Al$_{2}$B$_{4}$N$_{5}$As in Cm by rVV10 → E$_{f}$ -0.78 eV per atom
NbTaAsP in Imm2, +6.75% shear strain between [001] and [010] by DFT (PBEsol) → ΔE vs. the undeformed cell 26.88 meV/atom, shear stress τ 7.943 GPa
cubic ZrCaO$_{3}$ by WC → m$_{e}$* 0.50 mₑ
1T-TiTe2 in P-3m1, at 2 GPa by PBE+D3(BJ) → average DOS within approximately ±0.2 eV of the Fermi level 0.468 states/eV per atom, average band velocity magnitude at E$_{F}$ 4.818 10⁵ m/s, direction-averaged Drude plasma frequency 3.690 eV, in-plane Drude plasma frequency 4.183 eV, ω$_{p}$ ∥ c 2.419 eV, bulk resistivity × MFP, directional mean 18.93 10⁻¹⁶ Ω m²
GeSi2C3 in P63mc, on the lattice of TiSi2C3 by GLLB-SC → hole effective mass (harmonic mean over directions) 0.505 mₑ
ordered Zr$_{1.5}$Ti$_{0.5}$N in Pm, +1.2% biaxial strain in the (010) plane by rev-vdW-DF2 → calculated electronic band gap 0.00 eV
YSc2InN4 in I-4m2 by LAK → m$_{e}$* 0.37 mₑ
Heusler Rh$_{2}$MnGe by DFT (PBEsol) → average DOS within approximately ±0.2 eV of the Fermi level 0.534 states/eV per atom, average band velocity magnitude at E$_{F}$ 3.719 10⁵ m/s, spin polarization ratio near the Fermi energy 4.51 %, largest atomic spin magnetic moment 3.525 μ_B
Fe$_{4}$ZrSr in F$\bar{4}$3m, at 12 GPa by DFT (r2SCAN) → magnetic moment per atom 1.24 Bohr magnetons per atom
ordered W$_{0.25}$Mo$_{0.75}$S$_{2}$ in Imm2, -2.25% biaxial strain in the (010) plane, other dimensions held by PBE+D3(BJ) → ΔE vs. the undeformed cell 17.32 meV/atom, direction-averaged in-plane stress σ$_{ip}$ (positive for tension) -7.201 GPa
MoTaN$_{2}$ in P$\bar{6}$m2 by revPBE → average DOS within approximately ±0.2 eV of the Fermi level 0.406 states/eV per atom
Ge$_{3}$HfO$_{8}$ in Immm by DFT (PBEsol) → m$_{e}$* 0.27 mₑ
GeSi$_{5}$ in C2/m, -1.5% uniaxial strain along [001] by DFT (PBEsol) → average volume per atom 20.3 Å³/atom
TiSiO$_{4}$ in P2, +1.5% biaxial strain in the (100) plane by DFT (PBEsol) → calculated min. direct gap 3.939 eV
PbHgZn2Te4 in Cm by DFT (PBE) → average of the 4 shortest interatomic distances from the Pb site 3.216 Å
CsKCl2 in R-3m, at 2 GPa by DFT (PBEsol) (remark: without LO-TO splitting) → top zone-centre optical mode 163 1/cm